Compound; System; Theory; Remark; Result
amorphous InGaZnO4 generated with a cooling rate of 3 K/ps; "O atom (bonded to 1 In and 2 Ga; 2.95 Å from the defect) at an O vacancy (charge +2; the missing O was bonded to 2 In, 1 Ga and 1 Zn; nearest metals In at 2.4 Å, In at 2.5 Å, Zn at 2.5 Å, Ga at 2.9 Å and Ga at 3.4 Å)"; LAK on r2SCAN geometries; "such values missed their lab check; a learned potential made the glass"; NQCC C_Q for ¹⁷O 4.37 MHz
amorphous 3:1:2 indium-gallium-zinc oxide; "O atom (bonded to 2 In, 1 Ga and 1 Zn; 3.18 Å from the defect) at an O vacancy holding one H (charge -1; as H on metal; the missing O was bonded to 4 In; nearest metals In at 1.9 Å, In at 2.0 Å, In at 2.3 Å, In at 2.3 Å and Ga at 3.5 Å)"; DFT-r2SCAN; "such values missed their lab check; a learned potential made the glass; metals trap two of the electrons, and in HSE06 such forms are almost never as stable as charge +1"; "NQCC C_Q for ¹⁷O -2.72 MHz; quadrupole asymmetry parameter η 0.81"
a-InZnO (In:Zn = 1:2); "O atom (bonded to 2 In and 2 Zn; 3.34 Å from the defect) at an O vacancy (charge 0; the missing O was bonded to 2 In and 2 Zn; nearest metals In at 1.5 Å, Zn at 1.9 Å, In at 2.6 Å, Zn at 3.0 Å and Zn at 3.0 Å)"; DFT-r2SCAN; "such values missed their lab check; a learned potential made the glass"; "NQCC C_Q for ¹⁷O 2.23 MHz; quadrupole asymmetry parameter η 0.44"
amorphous 4:2:3 indium-gallium-zinc oxide; "O atom (bonded to 1 Ga and 3 Zn; 3.76 Å from the defect) at interstitial H (charge +1; as a hydroxyl; nearest metals Zn at 2.3 Å, Zn at 2.4 Å, Zn at 2.8 Å, In at 2.9 Å and Zn at 2.9 Å)"; HSE06 on r2SCAN geometries; "such values missed their lab check; a learned potential made the glass"; NQCC C_Q for ¹⁷O 4.05 MHz
amorphous In2O3; "O atom (bonded to 3 In; 3.19 Å from the defect) at an O vacancy (charge 0; the missing O was bonded to 4 In; nearest metals In at 1.8 Å, In at 2.0 Å, In at 2.6 Å, In at 3.0 Å and In at 3.7 Å)"; HSE06 on r2SCAN geometries; "such values missed their lab check; a learned potential made the glass; it may ionize in a larger cell"; NQCC C_Q for ¹⁷O 4.85 MHz
amorphous In-Ga-Zn oxide (In:Ga:Zn = 1:2:1); "O atom (bonded to 2 In, 1 Ga and 1 Zn; 2.77 Å from the defect) at an O vacancy holding one H (charge +1; as H on metal; the missing O was bonded to 2 In and 1 Ga; nearest metals In at 2.0 Å, In at 2.1 Å, Ga at 3.0 Å, In at 3.3 Å and Zn at 3.3 Å)"; HSE06 on r2SCAN geometries; "such values missed their lab check; a learned potential made the glass"; NQCC C_Q for ¹⁷O -2.42 MHz
a-GaZnO (Ga:Zn = 1:5); O atom (bonded to 1 Ga and 3 Zn at 1.77 to 2.33 Å), melt-quench model no. 2, without defects; r2SCAN with semicore states; "such values missed their lab check; a learned potential made the glass"; NQCC C_Q for ¹⁷O -3.45 MHz
a-InGaO (In:Ga = 3:1); O atom (bonded to 3 In and 1 Ga at 1.87 to 2.26 Å), melt-quench model no. 4, without defects; LAK on r2SCAN geometries; "such values missed their lab check; a learned potential made the glass"; NQCC C_Q for ¹⁷O -1.91 MHz